crystal  symmetry  case  method  remark  O vacancy migration barrier along the lowest-energy path [eV]
orthorhombic CaTiO₃  Pnma, No. 62  ion: O, by: vacancy, directions: 1  r2SCAN (on a learned potential's structures, which DFT didn't relax again where its forces were small, with any size correction from that potential's own relaxations)  here with no correction for the supercell's size  0.39
In2SiO5  C2/c  ion: O, by: vacancy, directions: 1  r2SCAN (on a learned potential's structures, which DFT didn't relax again where its forces were small, with any size correction from that potential's own relaxations)  here with no correction for the supercell's size  0.80
Zr₂O₃Se  P4/nmm, No. 129  ion: O, by: vacancy, directions: 1  r2SCAN+rVV10 (on a learned potential's structures, which DFT didn't relax again where its forces were small, with any size correction from that potential's own relaxations)  -  0.28
brannerite-type ZnV₂O₆  C2/m, No. 12  ion: O, by: vacancy, directions: 1  r2SCAN (on a learned potential's structures, which DFT didn't relax again where its forces were small, with any size correction from that potential's own relaxations)  -  1.60
MgNiSiO₄  Imma, No. 74  -  r2SCAN+U (on a learned potential's structures, which DFT didn't relax again where its forces were small, with any size correction from that potential's own relaxations)  here with no correction for the supercell's size  2.21
Mg₂NiO₃  P6₃/mmc, No. 194  ion: O, by: vacancy, directions: 1  r2SCAN+U (on a learned potential's structures, which DFT didn't relax again where its forces were small, with any size correction from that potential's own relaxations)  here with no correction for the supercell's size  1.70
MgFe2O4  Cmcm  ion: O, by: vacancy, directions: 1  r2SCAN (on a learned potential's structures, which DFT didn't relax again where its forces were small, with any size correction from that potential's own relaxations)  -  0.86
LaAgTa₂O₇  Imma, No. 74  ion: O, by: vacancy, directions: 1  r2SCAN (on a learned potential's structures, which DFT didn't relax again where its forces were small, with any size correction from that potential's own relaxations)  -  2.04